Simulation summary

We ran HSE on a europium substitutional on calcium (Eu_Ca) in Ca2RuZn3 (space group R-3m) (1 out of 8) and found that its substitution energy is 0.25 eV.

We ran r²SCAN on a bromine substitutional on tellurium (Br_Te) (site 4 of 4) in ordered Hg0.25Zn0.75Te (space group R3m) (1 out of 16) and found that its substitution energy is 0.83 eV.

We ran r²SCAN on a selenium substitutional on sulfur (Se_S) in AuAg2S2 (space group I4/mmm) (1 out of 10) (remark: doubtful: it includes the strain energy of another functional's geometry) and found that its substitution energy is 0.11 eV.

When Cd substituting for Ag in PtAgBi6 (space group R-3) (1 in 4) is calculated with GGA-PBEsol, the substitution energy is 0.05 eV.

We ran r²SCAN on a gold substitutional on selenium (Au_Se) (site 1 of 3) in HfSe3 (space group P2_1/m) (1 out of 24) (remark: doubtful: it includes the strain energy of another functional's geometry) and found that its substitution energy is 1.08 eV.

When a tellurium substitutional on iodine (Te_I) (site 2 of 2) in EuLaI4 (space group C2/c) (1 out of 16) is calculated with SevenNet-l3i5 (machine-learned potential), the substitution energy is -0.06 eV.

We ran LDA on a mercury substitutional on indium (Hg_In) (site 1 of 3) in In6GaAs7 (space group I-4m2) (1 out of 12) (remark: doubtful: it includes the strain energy of another functional's geometry) and found that its substitution energy is 1.10 eV.

When Zr substituting for W in WRh3 (space group P63/mmc) (1 in 6) is calculated with r²SCAN, the substitution energy is -1.97 eV.

We ran HSE on Br substituting for S (site 4 of 4) in Pb2SnS2Se (space group Pm) (1 in 8) and found that its substitution energy is 0.37 eV.

When a hafnium substitutional on tantalum (Hf_Ta) in Zr2TaRh (space group P4/mmm) (1 out of 8) is calculated with HSE (remark: doubtful: it includes the strain energy of another functional's geometry), the substitution energy is -0.07 eV.

When a bismuth substitutional on magnesium (Bi_Mg) (site 1 of 3) in Mg3CdZn4S8 (space group P3m1) (1 out of 9) is calculated with r²SCAN, the substitution energy is 4.53 eV.

When a copper substitutional on indium (Cu_In) in InSiTe3 (space group P-31m) (1 out of 6) is calculated with rVV10, the substitution energy is 1.45 eV.

When a copper substitutional on magnesium (Cu_Mg) in MgTaPd6 (space group P4/mmm) (1 out of 4) is calculated with MACE-MPA-0 (machine-learned potential), the substitution energy is 1.64 eV.

When a molybdenum substitutional on hafnium (Mo_Hf) in ordered Hf0.5Ti0.5Ag (space group P4mm) (1 out of 8) is calculated with r²SCAN, the substitution energy is 1.36 eV.

When a lead substitutional on indium (Pb_In) (site 2 of 2) in Y2ScIn3Se6 (space group C2/m) (1 out of 12) is calculated with vdW-DF-cx (remark: doubtful: it includes the strain energy of another functional's geometry), the substitution energy is 0.95 eV.

When a nickel substitutional on copper (Ni_Cu) (site 2 of 2) in Cu3Zn (space group I4/mmm) (1 out of 24) is calculated with r²SCAN, the substitution energy is -0.07 eV.